r2SCAN meta-GGA gives trigonal Zn2MgSe2S (space group P3m1, no. 156) a theoretical density of 4.20 g cm⁻³, an energy above the convex hull of competing phases of 18 meV per atom and a cohesive energy per atom of 3.22 eV per atom.